G₀W₀@HSE06 predicts that Rh2O3 (space group R-3c) (on the r2SCAN structure) has a theoretical lowest direct bandgap of 2.71 eV. Experimentally, Rh2O3 (III, Pbca) has a band gap of 1.2 eV.
QSGW with the vertex gives Si-I (based on the r2SCAN crystal structure) a theoretical lowest direct bandgap of 3.36 eV. In the lab, Si (Fd-3m) shows a smallest direct gap of 3.4 eV (298 K, at Γ).